We ran rev-vdW-DF2//r²SCAN+rVV10 on the reaction [C4H9S]* + Mo(NtBu)2(NMe2)2 → NMe2* + [C4H9S]Mo(NtBu)2(NMe2) (Mo(NtBu)2(NMe2)2 = bis(tert-butylimido)bis(dimethylamido)molybdenum) at a full inhibitor layer of butanethiol (bound by BuSH → C4H9S* + ½ H2; 6.1 per nm²) on clean W(110) surface (cell footprint 1.48 nm²) (remark: not checked against measurements; an inhibitor lifts off the surface, over an unknown barrier; from a constrained structure, not a true saddle) and found that its ΔE‡ relative to the separated reactants is 8.40 eV and its energy barrier with respect to the adsorbed state is 8.91 eV.
We ran r²SCAN+rVV10 on the reaction MoCl5 → MoCl4* + Cl* at a full inhibitor layer of iodoethane (bound by EtI → C2H5* + I*; 1.7 per nm²), less one molecule per cell, on bare TiN(100) (1.78 nm² cell) (remark: not checked against measurements; an unconfirmed saddle; its electronic state is in doubt; the inhibitors move aside, over an unknown barrier) and found that its ΔE‡ relative to the separated reactants is -5.14 eV, its energy barrier with respect to the adsorbed state is 1.07 eV and its E$_{TS}$(inhibited) − E$_{TS}$(uninhibited), each at its best site is 0.49 eV.
When the reaction [C5H7O2]* + Hf(MeCp)2Me2 → Me* + [C5H7O2]Hf(MeCp)2Me* (Hf(MeCp)2Me2 = dimethylbis(methylcyclopentadienyl)hafnium) at a full inhibitor layer of acetylacetone (enol) (bound by Hacac + OH* → C5H7O2* + H2O; 3.3 per nm²), less one molecule per cell, on amorphous HfO$_{2}$ surface with an OH density of 6.7 nm⁻² (cell footprint 1.19 nm²) is calculated with r²SCAN+rVV10 (remark: not checked against measurements; an unconfirmed saddle; one patch of a glass that a learned potential made), the ΔE‡ relative to the separated reactants is 1.41 eV and the energy barrier with respect to the adsorbed state is 2.10 eV.
We ran r²SCAN+rVV10 on the reaction Si2Cl6 → Si2Cl5* + Cl* at a full inhibitor layer of aniline (bound by aniline → C6H6N* + ½ H2; 5.4 per nm²) on clean Cu(111) surface (cell footprint 1.48 nm²) (remark: not checked against measurements; a surface atom is drawn up, over an unknown barrier; from a constrained structure, not a true saddle; its electronic state is in doubt) and found that its ΔE‡ relative to the separated reactants is 3.94 eV, its energy barrier with respect to the adsorbed state is 4.28 eV and its E$_{TS}$(inhibited) − E$_{TS}$(uninhibited), each at its best site is 3.94 eV.
We ran optB88-vdW//r²SCAN+rVV10 on the reaction Ru(tmm)(CO)3 → Ru(tmm)(CO)2* + CO* (Ru(tmm)(CO)3 = tricarbonyl(trimethylenemethane)ruthenium) at a full inhibitor layer of imidazole (bound by imidazole → C3H3N2* + ½ H2; 4.4 per nm²) on clean Ru(0001) surface (cell footprint 1.57 nm²) (remark: not checked against measurements; a spectator ligand has slipped on or left its metal; the inhibitors move aside, over an unknown barrier) and found that its ΔE‡ relative to the separated reactants is 1.61 eV, its energy barrier with respect to the adsorbed state is 2.39 eV and its E$_{TS}$(inhibited) − E$_{TS}$(uninhibited), each at its best site is 4.76 eV.
We ran r²SCAN+rVV10 on the reaction Ru(PhEt)(Et-chd) → Ru(PhEt)* + Et-chd (Ru(PhEt)(Et-chd) = (1-ethyl-1,4-cyclohexadiene)(ethylbenzene)ruthenium) at a full inhibitor layer of (dimethylamino)trimethylsilane (bound by SiMe3(NMe2) + H* → SiC3H9* + C2H7N; 2.8 per nm²), less one molecule per cell, on amorphous SiO2 with 4.1 OH per nm² (1.45 nm² cell) (remark: not checked against measurements; from a constrained structure, not a true saddle; one patch of a glass that a learned potential made; the constraint may raise the top; the slab has a lower form; the true top may be higher) and found that its ΔE‡ relative to the separated reactants is 2.03 eV, its energy barrier with respect to the adsorbed state is 2.89 eV and its E$_{TS}$(inhibited) − E$_{TS}$(uninhibited), each at its best site is 1.72 eV.